Computed values

When a (110)-oriented surface of lead hexafluorozirconate (PbZrF6) in No. 67 (9.3 Å slab) is calculated with PBEsol, the surface energy is 0.33 J/m².

We ran mBEEF on the point defect S_{N} (site 2 of 2) in In2 N1 P1 in No. 25 (substituted fraction x = 1/6) and found that its computed gap between filled and empty levels is 0.000 eV.